First-principles data

At the HSE03 level, the point defect V_N^× (site 3 of 4) in Ge3Si3N8 in Imm2 (28-atom supercell) (remark: doubtful) shows a total magnetization of the cell of 0.250 Bohr magnetons and a largest local magnetic moment (spin contribution) of 0.056 Bohr magnetons.
According to mBJ, In substituting for Sn in gamma-SnF2 in P41212 (25% In) (remark: doubtful) has a theoretical width of the largest electronic gap close to EF of 2.719 eV.